First-principles data

gaseous Se(OEt)⁺ (triplet, cation of: ethoxoselenium) was studied in ωB97X-D3(BJ), where its distance between Se and O equals 1.667 angstrom.

Within ωB97X-D3(BJ), gaseous SeO2Br⁻ (singlet, anion of: bromodioxoselenium) is found to have a Se–O distance (center to ligand) of 1.618 angstrom, a distance between Se and Br of 2.616 angstrom, a θ(Br–Se–O) of 102 ° and a θ_O-Se-O of 111 °.

Within ωB97X-D3(BJ), gaseous SeOBr2 (name: dibromooxoselenium) is found to have a distance between Se and O of 1.593 angstrom, a Se–Br distance (center to ligand) of 2.342 angstrom, a θ_Br-Se-Br of 97 ° and a θ(Br–Se–O) of 106 °.

gaseous SeOBr⁺ (singlet, cation of: bromooxoselenium) was studied in ωB97X-D3(BJ), where its distance between Se and O equals 1.571 angstrom, its distance between Se and Br equals 2.209 angstrom and its θ(Br–Se–O) equals 108 °.

Within ωB97X-D3(BJ), gaseous Se(OMe)⁺ (triplet, cation of: methoxoselenium) is found to have a distance between Se and O of 1.670 angstrom.

Within ωB97X-D3(BJ), gaseous SeO3 (name: selenium trioxide) is found to have a Se–O distance (center to ligand) of 1.584 angstrom and a θ_O-Se-O of 120 °.